Sc5GeS4 (No. 87), (110) facet, 11.7 Å slab by r²SCAN-L => calculated electronic band gap 0.00 eV
Mg2GeSiO6 (P21/c) by MS0 => hole conductivity effective mass (directional harmonic mean) 1.580 m₀
CuNi, (001)-oriented film, thickness ~12 Å, Mn replacing the outermost Cu atoms by DFT-PBEsol => density of states N(E) averaged over approximately EF ± 0.2 eV 0.994 states/eV per atom, spin polarisation near the Fermi level -32.49 %, highest spin magnetic moment among all atomic sites 3.796 μ_B
zirconium(IV) telluride (No. 12), Br-on-Te substitution, 1 in every 24 substituted by r²SCAN+D3(BJ) => density of states N(E) averaged over approximately EF ± 0.4 eV 0.275 states/eV per atom
CuRbFCl2 (No. 140), (100) facet, 3.6 Å slab by r²SCAN+D4 => calculated electronic band gap 0.00 eV
La2IrGe3 (P6/mmm), Ba substituting for La (next to 12 Ge), 1 in 8 by PET-MAD-S 1.6 (machine-learned potential) => substitutional energy 0.69 eV
stannite CCdTS (No. 121), Fe-on-Cu substitution, 1 in every 8 substituted by MS-PBEl => total spin moment per cell 3.074 μ_B, highest spin magnetic moment among all atomic sites 2.803 μ_B
η2-CuAl, In-on-Cu substitution (site 3 of 3), 1 in every 15 substituted by DFT-PBEsol => density of states N(E) averaged over approximately EF ± 0.4 eV 0.237 states/eV per atom
Ta5C2N3 (No. 8), neutral C vacancy (site 1 of 2), 30-atom supercell, elemental reference states by PET-OMAD-S (machine-learned potential) => E_form 2.16 eV
CuAu I, Si-on-Au substitution, 1 in every 16 substituted by DFT (LDA) => density of states N(E) averaged over approximately EF ± 0.4 eV 0.294 states/eV per atom
AlAu8Pd2 (No. 2) by HISS => density of states N(E) averaged over approximately EF ± 0.4 eV 0.264 states/eV per atom
Sc3Se2 (No. 62), W-on-Sc substitution (site 2 of 3), 1 in every 24 substituted by DFT-PBEsol => density of states N(E) averaged over approximately EF ± 0.4 eV 0.640 states/eV per atom
Cu2Pt7 (No. 162) by SOGGA11 => cell volume per atom 14.6 Å^3/atom
Hg4MgSe3STe (No. 20) by DFT-r2SCAN => heat of formation -0.47 eV/atom
AgScSrTe3 (No. 11) by PET-OMat-S (machine-learned potential) => bulk elastic modulus 34 GPa
AuScBaTe3 (No. 63) by HSEsol => calculated electronic band gap 0.76 eV
KNaCdSnS4 (I-4) by HSEsol => calculated largest spacing between adjacent energy levels near the Fermi level 3.010 eV, calculated electronic gap between occupied and empty levels 3.010 eV
AlFeCo2 (No. 225), Ir-on-Co substitution, 1 in every 16 substituted by r²SCAN+rVV10 => density of states N(E) averaged over approximately EF ± 0.4 eV 0.328 states/eV per atom, spin polarisation near the Fermi level 10.89 %, total spin moment per cell 40.14 μ_B, highest spin magnetic moment among all atomic sites 2.981 μ_B
wolframite-type scandium orthoniobate, (110) facet, 3.7 Å slab by GAM (remark: doubtful: it includes the strain energy of another functional's geometry) => surface formation energy 0.95 J m-2
Al6AsSb5 (No. 5) by PET-MAD-S 1.6 (machine-learned potential) => Debye temperature derived from elastic moduli 288.6 K
MgBa2F6 (No. 139), (100) facet, 8.0 Å slab by optPBE-vdW => valence band maximum below the vacuum level 7.50 eV
MgSc6HfN8 (C2/m), neutral Sc vacancy (site 1 of 3), 48-atom cell, from the pure elements by DFT-HSE06 (remark: doubtful: it includes the strain energy of another functional's geometry) => E_form 11.28 eV
Zr15C10N2O3 (Cm), close pair by HISS (remark: doubtful: it includes the strain energy of another functional's geometry) => defect–defect interaction energy (negative if attractive) 0.112 eV
GaZn2Y3, (110)-oriented film, thickness ~8 Å, Al replacing the outermost Ga atoms by mBEEF => density of states N(E) averaged over approximately EF ± 0.2 eV 0.761 states/eV per atom
Pd3S2 (No. 155), (10-11) facet, 4.4 Å slab by DFT-HSE06 => calculated electronic band gap 0.00 eV
PtFeSc2 (No. 123), (110) facet, 11.2 Å slab by DFT-HSE06 => calculated electronic band gap 0.00 eV
Al2GaIn3P6 (No. 8), neutral Al vacancy (site 1 of 2), 36-atom host supercell by DFT-r2SCAN => total spin moment per cell 1 μ_B, highest spin magnetic moment among all atomic sites 0.113 μ_B
AlGa3NP3 (No. 8) by DFT-HSE06 => calculated electronic band gap 0.22 eV
AlNiPt2Co2 (No. 99), (110) facet, 3.8 Å slab by DFT-r2SCAN (remark: doubtful) => density of states N(E) averaged over approximately EF ± 0.2 eV 0.704 states/eV per atom, spin polarisation near the Fermi level -40.72 %
Ni2Mo (No. 63), (001) facet, 6.2 Å slab by MS1 (remark: doubtful: it includes the strain energy of another functional's geometry) => surface formation energy 2.45 J m-2
Sn2AsTe (P-3m1), Cl substituting for Te (site 2 of 2), 1 in 9 by DFT-r2SCAN => substitutional energy -0.98 eV
K2FeC4O4 (Fddd), Re substituting for Fe, 1 in 4 by r²SCAN+rVV10 => substitutional energy 1.48 eV